Q: What does PBEsol on HSE06 geometries give for C on Si's site next to Zn on Si's site in diamond cubic Si (Fd-3m) (charge -1, spin 1/2, about Cs symmetry, nucleus: Si with 4 Si at 2.36 to 2.38 Å, 3.9 Å from the atom with the most spin, mean of 2 alike) (remark: the isotropic part lacks core polarization)?
A: The ²⁹Si isotropic hyperfine coupling constant is -14.7 MHz and the ²⁹Si anisotropic HFCC A_aniso (A∥ = A_iso + 2A_aniso) is -4.00 MHz.

Q: What does PBEsol on HSE06 geometries give for an aluminum dopant on a silicon site in 4H-SiC (4H polytype, charge 0, spin 1/2, on the hexagonal site of Si, about C1 symmetry, nucleus: Si with 4 C at 1.86 to 1.90 Å, 4.83 Å from the atom with the most spin) (remark: the cell is far too small for this state; sensitive to the k-mesh; the isotropic part lacks core polarization)?
A: The ²⁹Si isotropic hyperfine coupling constant is 4.78 MHz and the ²⁹Si anisotropic HFCC A_aniso (A∥ = A_iso + 2A_aniso) is -1.16 MHz.